amorphous In-Ga oxide (In:Ga = 1:5), Ga atom (bonded to 4 O; 3.84 Å from the defect) at an O vacancy (charge +2; the missing O was bonded to 3 Ga; nearest metals Ga at 1.8 Å, Ga at 2.3 Å, Ga at 2.4 Å, Ga at 2.5 Å and In at 3.5 Å) by r2SCAN (remark: such values missed their lab check; a learned potential made the glass) -> gallium-71 quadrupolar coupling C_Q -16.6 MHz, η (EFG) 0.63
amorphous gallium-zinc oxide (1:1 Ga:Zn), Ga atom (bonded to 4 O; 3.57 Å from the defect) at an O vacancy (charge 0; the missing O was bonded to 1 Ga and 3 Zn; nearest metals Zn at 1.4 Å, Zn at 1.8 Å, Zn at 2.1 Å, Ga at 2.2 Å and Ga at 3.5 Å) by LAK on r2SCAN geometries (remark: such values missed their lab check; a learned potential made the glass) -> gallium-71 quadrupolar coupling C_Q -10.3 MHz
amorphous gallium-zinc oxide (5:1 Ga:Zn), Ga atom (bonded to 5 O; 2.68 Å from the defect) at interstitial H (charge -1; as a hydroxyl; nearest metals Ga at 2.5 Å, Zn at 2.6 Å, Ga at 2.7 Å, Zn at 2.8 Å and Ga at 3.0 Å) by LAK on r2SCAN geometries (remark: such values missed their lab check; a learned potential made the glass; metals trap two of the electrons) -> gallium-71 quadrupolar coupling C_Q -18.7 MHz
amorphous form of Ga2O3, Ga atom (bonded to 4 O; to 5 O without the defect; 3.94 Å from the defect) at an O vacancy with one H 3.0 Å away (charge -1; as H on metal; the missing O was bonded to 3 Ga; the metals nearest to the vacant site are Ga at 1.0 Å, Ga at 1.8 Å, Ga at 2.5 Å, Ga at 3.0 Å and Ga at 3.2 Å) by HSE06 on r2SCAN geometries (remark: such values missed their lab check; a learned potential made the glass; metals trap two of the electrons; includes a lasting rearrangement of the glass) -> gallium-71 quadrupolar coupling C_Q 16.4 MHz
amorphous In-Ga-Zn oxide (In:Ga:Zn = 1:4:1), Ga atom (bonded to 4 O; 3.52 Å from the defect) at an O vacancy (charge 0; the missing O was bonded to 3 Ga; nearest metals Ga at 1.2 Å, Ga at 1.7 Å, Ga at 3.0 Å, Zn at 3.1 Å and Ga at 3.5 Å) by r2SCAN (remark: such values missed their lab check; a learned potential made the glass) -> gallium-71 quadrupolar coupling C_Q 22.3 MHz, η (EFG) 0.75
amorphous In-Ga-Zn oxide (In:Ga:Zn = 2:3:1), Ga atom (bonded to 4 O; 2.55 Å from the defect) at interstitial H (charge +1; as a hydroxyl; nearest metals Ga at 2.4 Å, In at 2.5 Å, Ga at 2.5 Å, Ga at 2.8 Å and Ga at 3.0 Å) by LAK on r2SCAN geometries (remark: such values missed their lab check; a learned potential made the glass; includes a lasting rearrangement of the glass) -> gallium-71 quadrupolar coupling C_Q 15.2 MHz
amorphous Ga-Zn oxide (Ga:Zn = 2:1), Ga atom (bonded to 4 O; 3.11 Å from the defect) at an O vacancy (charge 0; the missing O was bonded to 2 Ga and 1 Zn; nearest metals Ga at 1.4 Å, Ga at 1.6 Å, Zn at 2.4 Å, Ga at 3.1 Å and Ga at 3.3 Å) by LAK on r2SCAN geometries (remark: such values missed their lab check; a learned potential made the glass) -> gallium-71 quadrupolar coupling C_Q -8.1 MHz
amorphous In-Ga oxide (In:Ga = 1:2), Ga atom (bonded to 4 O at 1.85 to 1.89 Å), defect-free, quenched sample 7 by r2SCAN (remark: such values missed their lab check; a learned potential made the glass) -> gallium-71 quadrupolar coupling C_Q -15.8 MHz, η (EFG) 0.63
amorphous gallium-zinc oxide (1:2 Ga:Zn), Ga atom (bonded to 4 O at 1.81 to 1.87 Å) (the lower in coupling of 2 such), sample 5, generated by quenching, no defect introduced by HSE06 on r2SCAN geometries (remark: such values missed their lab check; a learned potential made the glass) -> gallium-71 quadrupolar coupling C_Q -11.9 MHz
amorphous In-Ga oxide (In:Ga = 1:1), Ga atom (bonded to 4 O; 1.66 Å from the defect) at an O vacancy with one H 4.3 Å away (charge -1; as H on metal; the missing O was bonded to 1 In and 2 Ga; the metals nearest to the vacant site are Ga at 1.6 Å, Ga at 1.7 Å, In at 1.8 Å, Ga at 2.7 Å and Ga at 4.2 Å) by r2SCAN (remark: such values missed their lab check; a learned potential made the glass; metals trap two of the electrons, and in HSE06 such forms are almost never as stable as charge +1) -> gallium-71 quadrupolar coupling C_Q -14.2 MHz, η (EFG) 0.33
amorphous In-Ga-Zn oxide (In:Ga:Zn = 1:2:1), Ga atom (with a share of the trapped electrons; neighbours O at 1.85, 1.95 and 1.95 Å; nearest metal Ga at 2.46 Å; 6.24 Å from the defect) at interstitial H (charge -1; as a hydroxyl; nearest metals In at 2.7 Å, In at 2.9 Å, Ga at 3.1 Å, Ga at 3.2 Å and In at 3.2 Å) by LAK on r2SCAN geometries (remark: such values missed their lab check; a learned potential made the glass; metals trap two of the electrons, and in HSE06 such forms are almost never as stable as charge +1; includes a lasting rearrangement of the glass) -> gallium-71 quadrupolar coupling C_Q -26.0 MHz, η (EFG) 0.76
amorphous mixed oxide of indium, gallium and zinc in the atomic proportions 1:3:6, Ga atom (bonded to 4 O; 2.44 Å from the defect) at interstitial H (charge +1; as a hydroxyl; nearest metals Ga at 2.4 Å, Ga at 2.5 Å, Zn at 2.8 Å, In at 3.4 Å and Zn at 3.5 Å) by r2SCAN (remark: such values missed their lab check; a learned potential made the glass) -> gallium-71 quadrupolar coupling C_Q 20.4 MHz, η (EFG) 0.85